Crystal & Theory & Remark & Result \\
\hline
YMg(110) (Pm-3m) on YAlO3(001) (Pnma) & r2SCAN+rVV10 & this method failed a lab check: work of separation & work of separation 2.39 J m-2 \\
Cu(111) (Fm-3m) on InN(10-10) (P6_3mc) & r2SCAN+rVV10 & this method failed a lab check: work of separation & work of separation 2.06 J m-2 \\
P-3m1 ZrTe2(0001) on P4/mbm RbAlF4(001) & r2SCAN+rVV10 & this method failed a lab check: work of separation & work of separation 0.142 J m-2 \\
Rb2O(110) (Fm-3m) on SrTiO3(110) (Pm-3m) & r2SCAN+rVV10 & - & work of separation 0.623 J m-2; shortest distance across the interface 2.29 angstrom; interface dipole potential step ΔV -1.66 eV \\
Y2Ti2O7(110) (Fd-3m) on BaSnO3(110) (Pm-3m) & r2SCAN+rVV10 & - & work of separation 1.45 J m-2; shortest distance across the interface 1.80 angstrom; interface dipole potential step ΔV -0.498 eV \\
YSb(100) (Fm-3m) on NaO(10-10) (P-62m) & r2SCAN+rVV10 & this method failed a lab check: work of separation & work of separation 1.30 J m-2 \\
Cu2CdGeSe4(001) (I-42m) on SrO(100) (Fm-3m) & r2SCAN+rVV10 & - & work of separation 0.616 J m-2; shortest distance across the interface 1.90 angstrom; interface dipole potential step ΔV 1.20 eV \\
ZrOS(110) (P2_13) on WSe2(0001) (P6_3/mmc) & r2SCAN+rVV10 & - & work of separation 0.290 J m-2; shortest distance across the interface 3.17 angstrom; interface dipole potential step ΔV 0.198 eV \\
ScAlN2(010) (Pmc2_1) [wurtzite (10-10)] on HgF2(111) (Fm-3m) & r2SCAN+rVV10 & - & work of separation 2.54 J m-2; shortest distance across the interface 2.00 angstrom; interface dipole potential step ΔV -2.22 eV \\
Pt(111) (Fm-3m) on ZrGe2(021) (Cmcm) & r2SCAN+rVV10 & - & work of separation 3.84 J m-2; shortest distance across the interface 2.34 angstrom; ΔΦ (Pt relative to ZrGe2) 1.00 eV \\
SrN2O6(110) (Pa-3) on Si(110) (Fd-3m), coincidence cell 2 & r2SCAN+rVV10 & - & work of separation 1.06 J m-2; shortest distance across the interface 1.59 angstrom; interface dipole potential step ΔV -0.991 eV \\
HgCdTe2(100) (P-4m2) [zincblende (110)] on InGaAs2(112) (P-4m2) [zincblende (110)] & r2SCAN+rVV10 & - & work of separation 0.490 J m-2; shortest distance across the interface 2.51 angstrom; interface dipole potential step ΔV 0.104 eV \\